Simulation summary

- MoS2Se2W, isolated sheet, +2.25% biaxial strain in its plane: SevenNet-l3i5+D3(BJ) (machine-learned potential) energy relative to the unstrained structure 12.90 meV per atom, mean in-plane stress (σ_xx + σ_yy)/2 (negative in compression) 2.941 N/m
- alpha-cristobalite O2Si, -0.5% uniaxial strain along [001]: DFT (PBE) energy relative to the unstrained structure 0.150 meV per atom, σ (uniaxial, tension positive) -0.234 GPa
- Ni3Pd [P4/mmm], -3.6% uniaxial strain along [110]: CHGNet 0.3.0 (machine-learned potential) energy relative to the unstrained structure 5.005 meV per atom, σ (uniaxial, tension positive) -3.338 GPa
- AgAl3 [P4/mmm], -3% biaxial strain in the (001) plane, other dimensions held: PET-OMAD-S (machine-learned potential) energy relative to the unstrained structure 21.05 meV per atom, average in-plane stress (tensile positive) -7.562 GPa
- AlSb [F-43m], +4.5% biaxial strain in the (111) plane, other dimensions held: DFT (PBEsol) energy relative to the unstrained structure 43.67 meV per atom, average in-plane stress (tensile positive) 4.824 GPa
- TaCu [R-3m], +2.25% biaxial strain in the (0001) plane, other dimensions held: ADP (force field) (remark: doubtful: it relaxed to a cell whose proportions differ from the given one's by over 8%) energy relative to the unstrained structure 16.57 meV per atom, average in-plane stress (tensile positive) 7.012 GPa
- Ge2STe [Cm], +1.2% uniaxial strain along [100]: SevenNet-0 (machine-learned potential) (remark: doubtful: it relaxed to a cell whose proportions differ from the given one's by over 8%) energy relative to the unstrained structure 0.352 meV per atom, σ (uniaxial, tension positive) 0.327 GPa
- AlGaN3Sc [Imm2], +2% biaxial strain in the (001) plane, other dimensions held: DFT (PBE) energy relative to the unstrained structure 12.34 meV per atom, average in-plane stress (tensile positive) 9.678 GPa